First-principles data

AuGe₂PtZn₂ (space group R3m)
functional: PET-OMat-S (machine-learned potential)
shear modulus (Hill average): 12.00 GPa
Young's modulus (Hill average): 34.52 GPa
elastic constant C11: 114.9 GPa
elastic constant C12: 85.05 GPa
elastic constant C13: 80.01 GPa
elastic constant C33: 114.3 GPa

CuPt-ordered In₀.₅Ga₀.₅P (space group R3m), uniaxial [0001] strain of +1%
functional: DFT (PBEsol)
mean electron mass: 0.07 electron masses
measured: In0.5Ga0.5P (partially ordered, R3m): electron mass = 0.08 m_e (film, from linear shift of interface free-electron to acceptor line in GaAs/In0.5Ga0.5P heterostructure, magneto-photoluminescence)

ZrPt2Se6 (space group P-3m1), +2.4% biaxial strain in the (0001) plane
functional: DFT-LDA
density of states within about 0.2 eV of the Fermi level: 0.196 states/eV per atom

α-HNaO
functional: GW (G0W0 from PBE)
computed band gap: 5.72 eV

WTiO4 (space group C2/m)
functional: MACE-MPA-0 (machine-learned potential)
volume: 12.7 Å³ per atom

GeSi₂ (space group Imm2), (001) in-plane biaxial strain of +1.6%, no out-of-plane cell relaxation
functional: DFT (PBEsol)
mean distance to the nearest neighbour: 2.392 Å
shortest distance from Si to its first shell of neighbours: 2.375 Å
longest distance from Si to its first shell of neighbours: 2.426 Å

delta′-NNb, biaxial ε∥ = +1.6%, (0001) plane
functional: MACE-MPA-0 (machine-learned potential)
lowest optical phonon at the zone centre (negative if imaginary): 184.3 cm⁻¹

stishovite (O₂Si) (space group P4₂/mnm), under uniaxial strain of +3% in the [100] direction, other dimensions fixed
functional: PBE+D2
mean electronic relative permittivity: 3.483
measured: unstrained O2Si (α-quartz, P3121): electronic permittivity = 2.4